{"compound": "amorphous 2:1:1 indium-gallium-zinc oxide", "system": "In atom (bonded to 5 O at 2.02 to 2.17 Å), defect-free quenched configuration #2", "method": "LAK on r²SCAN geometries", "remark": "such values missed their lab check, which had only other elements; a learned potential made the glass", "quadrupole coupling C_Q of ¹¹⁵In [MHz]": -258}
{"compound": "Ga1 In1 O4 Zn1", "space_group": "P2/m", "system": "F–N complex (F_O–N_O), Ga and Zn ordered in rows, charge +1, spin 1/2, on the O site with 2 Ga and 2 Zn at a mean 2.03 Å and the O site with 3 In and 1 Zn at a mean 2.12 Å, about Cs symmetry, nucleus: O with 1 Ga at 1.96 Å and 3 In at 2.19 to 2.24 Å, 2.81 Å from the atom with the most spin, mean of 2 alike", "method": "DD-PBE0 on HSE06 geometries", "isotropic ¹⁷O hyperfine coupling a [MHz]": -7.71, "axial ¹⁷O hyperfine coupling b (A∥ = a + 2b) [MHz]": -4.57, "quadrupole coupling eQVzz/h of ¹⁷O [MHz]": -1.39, "net spin on the atom (in its Voronoi cell) [electrons]": 0.024}
{"compound": "polar orthorhombic Pca2_1 phase of HfO2 with 12.5% of its cations replaced by Al clustered on neighbouring sites and 3.12% of its O sites vacant for charge compensation", "system": "cell and ions relaxed to zero stress, Hf28Al4O62 cell, single-domain state, 1 along the long axis, 3 along P measured from the fluorite phase", "method": "r²SCAN+rVV10", "remark": "not checked against measurements", "piezoelectric constant d33 [pm/V]": -3.0, "piezoelectric constant d31 [pm/V]": -3.4, "piezoelectric constant d32 [pm/V]": -0.7, "piezoelectric constant d15 [pm/V]": -3.7, "piezoelectric constant d24 [pm/V]": 5.1, "piezoelectric constant d33,f of a clamped film (along c) [pm/V]": -4.03}
{"compound": "α-cristobalite SiO2(101) with OSiMe3 and OH coverages of 2.4 and 2.4 nm⁻²", "system": "surface C atom (bonded to 3 H, and to C of the adsorbate; 0.6 Å below the adsorbate-free surface's top heavy atom) beside reacted CO2 (turned into C2H3O2 (with CH3 from the slab, on Si)), surface coverage 0.61 nm⁻²", "method": "r²SCAN on r²SCAN+rVV10 geometries", "remark": "one of several forms of this termination; other products may be lower", "Bader charge of C (ground state) [e]": -0.01, "Bader charge of C (with the core hole, counting its charge) [e]": -1.13}
{"compound": "Mo3S3Br", "space_group": "R-3", "method": "DFT (r2SCAN)", "lattice constant a (hexagonal axes) [Å]": 9.633, "lattice constant c (hexagonal axes) [Å]": 10.435}
{"compound": "Sb cluster with 4 atoms on Ru(0001)", "system": "no chemical reaction with the support", "method": "r²SCAN+rVV10", "remark": "this method missed its lab check; a larger cell may hold a lower, longer shape", "energy of the heaped or upright form less the flat-lying form [eV]": 3.45}
{"compound": "cubic Sc2O3", "space_group": "Ia-3", "system": "Mg interstitial", "method": "r²SCAN with HSE06 band edges", "remark": "a lower state may be missing; the carriers may be the host's own; such peaks were too low in GaN", "emission peak if radiative (hole capture at charge +1) [eV]": 3.61}
{"compound": "diamond cubic Si", "space_group": "Fd-3m", "system": "Ru at a substitutional site, neutral defects, 1 × 10²⁰ cm⁻³, 300 K, RTA", "method": "PBEsol (partly with r²SCAN force constants) + T-matrix and Boltzmann transport", "remark": "the same calculation in r2SCAN missed its lab check; from a small supercell, whose images affect the defect strongly", "phonon frequency (below which 50% of the heat is carried) [THz]": 1.5, "phonon mean free path (below which 50% of the heat is carried) [nm]": 1100}
{"compound": "44° (0 1 -3)/(0 2 -1) asymmetric grain boundary in MnP-type NiSi", "method": "DFT (r2SCAN)", "radius of the largest interstitial hole, to the nearest nucleus [Å]": 2.19}
{"compound": "InP(110) surface carrying 5.4 adsorbed hydrogen atoms per nm², with no adsorbates beforehand", "system": "removal of one surface atom as InH3(g), 1.47 nm² surface cell", "method": "RPBE//r²SCAN+rVV10", "remark": "not checked against measurements; an upper bound", "removal energy (at the easiest site found, with any ligands taken from the surface) [eV]": 3.00}
{"compound": "the aqueous equilibrium [SnF5(OH)]²⁻ + HF ⇌ [SnF6]²⁻ + H2O", "method": "PBE0-D3(BJ)/SMD//B3LYP-D4 with no outer waters", "remark": "not checked against measurements, and ωB97M-V/SMD's mean absolute error on binding constants is 8.1 log units", "log10 of the equilibrium constant at 25 °C": 7.7}
{"compound": "antipolar orthorhombic (Pbca) HfO2 with Ce on 12.5% of the cation sites, with the dopants filling adjacent cation planes in turn, normal to the polar phase's c axis", "system": "Hf28Ce4O64 cell at its equilibrium lattice parameters", "method": "DFT (r2SCAN)", "remark": "not checked against measurements", "theoretical band gap (counting any defect levels) [eV]": 2.36}
{"compound": "Al7 In1 N8", "space_group": "Cm", "system": "N-site As, ordered alloy, Wyckoff position 2a, coordinated by 4 Al at an average distance of 1.94 Å", "method": "DD-RSH-CAM", "transition level above valence band (+2/+1) [eV]": 1.07, "transition level below conduction band (+2/+1) [eV]": 4.15, "transition level above valence band (+1/0) [eV]": 1.58, "transition level below conduction band (+1/0) [eV]": 3.64}
{"compound": "WF2⁻ + H dissociation channel of electron attachment to an isolated WHF2 molecule", "method": "CCSD(T)//ωB97X-D3(BJ)", "remark": "not checked against measurements; a ground state's spin is unsure", "thermochemical threshold energy at 0 K [eV]": 1.44}
{"compound": "perovskite LaScO3", "system": "(110) film at 0% biaxial strain, space group P-1, pseudocubic axes a ≤ b, single domain at 0 K and fixed strain", "method": "DFT (PBEsol)", "remark": "not checked against measurements", "permittivity between fields of ±1 MV/cm (normal to the film)": 32.4, "polarization induced by 1 MV/cm (normal to the film) [μC/cm²]": 2.78, "energy density stored at 1 MV/cm (normal to the film) [J/cm³]": 1.40}
{"compound": "fcc Ir grain boundary (Σ13, symmetric tilt, rotation axis [001], GB plane (320))", "method": "RPBE", "remark": "not checked against measurements", "work of separation [J/m²]": 3.72}
{"compound": "substrate-free ZrO2 film with a thickness of 8 cation layers, cut parallel to the (101) plane of the polar Pca21 crystal", "system": "P ∥ c, F⁻(ads) on the P+ face and substitutional F_O on the P− face, 2 of each per 37 Å² cell", "method": "r²SCAN+rVV10", "remark": "not checked against measurements; the k-mesh can miss a band edge", "ionisation energy (polarization's positive face) [eV]": 7.66, "ionisation energy (polarization's negative face) [eV]": 5.88, "electron affinity (polarization's positive face) [eV]": 3.70, "electron affinity (polarization's negative face) [eV]": 1.93, "theoretical band gap (counting any surface states) [eV]": 3.96}
{"compound": "peroxo defect of charge +2 arising from hole self-trapping in noncrystalline Ga-Zn oxide (Ga:Zn molar ratio 2:1)", "system": "in the few-Å vicinity of a VBM O atom, initially threefold coordinated by Zn (1.81, 1.84, 1.91 Å)", "method": "HISS", "remark": "a learned potential made the glass; not checked against measurements, and a related check on crystals missed; a single hole may be bound too weakly; one site in one model", "effective correlation energy U [eV]": -1.23}
{"compound": "unsupported (01-12) slab of corundum-type α-Al2O3 (space group R-3c) containing 6 cation layers", "system": "Miller indices referred to a 4.8 × 4.8 × 13.0 Å cell, clean surface", "method": "r²SCAN+rVV10", "remark": "this method missed its lab check", "change from the bulk in the spacing between cation layers 1 and 2 (counted from the surface, mean of both faces) [%]": -9.6, "change from the bulk in the spacing between cation layers 2 and 3 (counted from the surface, mean of both faces) [%]": 2.9, "change from the bulk in the spacing between cation layers 3 and 4 (counted from the surface, mean of both faces) [%]": -2.1}
{"compound": "gas-phase reaction NbCl5(NMe3) → NbCl5 + NMe3", "method": "a collision-limit estimate on r²SCAN-D4//PBE0-D3(BJ)", "remark": "not checked against measurements", "log10 of an upper bound on the high-pressure rate constant in s⁻¹ (200 °C)": 10.2, "log10 of an upper bound on the high-pressure rate constant in s⁻¹ (300 °C)": 11.8, "log10 of an upper bound on the high-pressure rate constant in s⁻¹ (400 °C)": 12.8}
{"compound": "interstitial C near the interface of SiO2 on 4H-SiC(11-20)", "system": "6.4 Å into the 4H-SiC from interface 1, bonded to 1 C + 2 Si at charge +2, bonded to 1 C + 3 Si at charge -2, Fermi level at the VBM of 4H-SiC, against graphite", "method": "HISS", "remark": "one site in one model; not checked against measurements", "formation energy (charge +2) [eV]": 3.76, "formation energy (charge +1) [eV]": 4.80, "formation energy (charge 0) [eV]": 6.61, "formation energy (charge -1) [eV]": 9.54, "formation energy (charge -2) [eV]": 12.78}
{"compound": "reaction BOCH(CH2N(CH3)2)(CH3)* → dmap* + B* on Ni(111)", "system": "dmap: 1-dimethylamino-2-propoxide", "method": "rev-vdW-DF2", "B-O distance in the transition state (breaking bond) [Å]": 2.16, "magnitude of the transition state's imaginary frequency (rigid slab) [cm-1]": 103, "net Bader charge on the adsorbate in the transition state [e]": -0.26, "zero-point correction to the forward barrier [eV]": -0.06}
{"compound": "beta-Ga2O3", "system": "Ga-site Cd, charge -1, on the Ga site with 6 O at 1.94 to 2.07 Å, atom: Ga with 6 O at 1.90 to 2.08 Å, 3.1 Å from the defect", "method": "HSE06 ΔSCF on r²SCAN geometries", "remark": "such values missed their lab check, which had only other elements", "core-level Ga 2p binding-energy shift (relative to the same site in the perfect crystal) [eV]": -0.52, "core-level Ga 2p binding-energy shift (relative to the mean over Ga's sites in the perfect crystal) [eV]": -0.57}
{"compound": "bond scission step Si(CH3)(OC(CH3)(CHC(CH3)(O)))(a) → SiOC(CH3)(CHC(CH3)(O))(a) + CH3(a) on the Co(0001) facet", "method": "harmonic transition-state theory on RPBE//rev-vdW-DF2", "log10 of the forward rate constant in s⁻¹ (200 °C)": -6.3, "log10 of the forward rate constant in s⁻¹ (300 °C)": -2.9, "log10 of the forward rate constant in s⁻¹ (400 °C)": -0.5, "log10 of the backward rate constant in s⁻¹ (300 °C, per site at unit coverages)": 2.5}
{"compound": "dissociation of adsorbed SiBr3I into SiBr2I* and Br* on Si-terminated Mo3Si(110)", "method": "RPBE//rev-vdW-DF2", "remark": "DFT didn't follow the whole path", "energy of the transition state relative to the gas-phase reactant [eV]": 0.35}
{"compound": "gas-phase reaction ZnEt2(SMe2) → ZnEt2 + Me2S", "method": "PBE0-D3(BJ)", "remark": "not checked against measurements", "bond dissociation enthalpy at 298 K [kJ/mol]": 30.4, "reaction entropy at 298 K and 1 bar [J/(mol K)]": 160}
{"compound": "Au_W defect in a free-standing 2H-WS2 monolayer", "method": "rev-vdW-DF2", "remark": "such values missed their lab check", "transition level above valence band (-1/-2) [eV]": 2.46, "transition level below conduction band (-1/-2) [eV]": -0.59, "transition level relative to the vacuum level (-1/-2) [eV]": -3.47}
{"compound": "adsorbate-free Ta(110) surface", "system": "ordered monolayer of the thiol C10H5F17S (R-SH → RS* + ½ H2, R = 1H,1H,2H,2H-perfluorodecyl), coverage 3.26 molecules nm⁻², 1 per surface cell", "method": "BEEF-vdW on rev-vdW-DF2 geometries", "remark": "not checked against measurements", "reaction energy per molecule (from the uncoated surface and the gas, negative if favourable) [eV]": -3.50, "work function of the uncoated surface [eV]": 4.99}
{"compound": "bare Mo(110)", "system": "bis(cyclopentadienyl)dihydridomolybdenum adsorbed on a full inhibitor layer of bis(dimethylamino)dimethylsilane (bound by SiMe2(NMe2)2 → SiC6H17N2* + ½ H2; 2.0 per nm²), 1.54 nm² cell", "method": "transition-state theory on optB88-vdW//r²SCAN+rVV10", "remark": "not checked against measurements; with estimated vibrations", "Arrhenius activation energy of molecular desorption (250 °C) [eV]": 0.73, "log10 of the rate constant of molecular desorption in s⁻¹ (150 °C)": 8.3, "log10 of the rate constant of molecular desorption in s⁻¹ (250 °C)": 10.0, "log10 of the rate constant of molecular desorption in s⁻¹ (350 °C)": 11.1}
{"compound": "3C-SiC crystal (F-43m) with 3.0×10²¹ bismuth atoms per cubic centimeter incorporated on 6.25% of its carbon sites", "system": "neutral dopants arranged periodically, fixed undoped r2SCAN cell, without spin-orbit interaction", "method": "LAK on r²SCAN geometries", "remark": "not checked against measurements; the valence band edge is ill-defined", "shift on doping of the lowest level into which the valence band edge splits [eV]": -0.721, "spectral weight of the lowest level into which the valence band edge splits [%]": 49, "shift on doping of the second-lowest level into which the valence band edge splits [eV]": 0.921, "spectral weight of the second-lowest level into which the valence band edge splits [%]": 44}
{"compound": "gaseous YH3", "system": "name: yttrium trihydride", "method": "binary-encounter-Bethe (BEB) theory on Hartree-Fock orbitals with an ωB97M-V threshold", "remark": "not checked against measurements; Hartree-Fock's electronic state may differ from DFT's", "electron-impact ionization rate coefficient (Maxwellian electrons, kT = 2 eV) [m³/s]": 5e-16, "electron-impact ionization rate coefficient (Maxwellian electrons, kT = 3 eV) [m³/s]": 3.4e-15, "electron-impact ionization rate coefficient (Maxwellian electrons, kT = 5 eV) [m³/s]": 1.7e-14, "electron-impact ionization rate coefficient (Maxwellian electrons, kT = 10 eV) [m³/s]": 6.9e-14}
{"compound": "gas-phase ion-pair formation e⁻ + PhSH → Ph⁺ + SH⁻ + e⁻", "system": "parent molecule: benzenethiol", "method": "CCSD(T)//ωB97X-D3(BJ)", "remark": "not checked against measurements", "thermochemical threshold energy at 0 K [eV]": 9.70}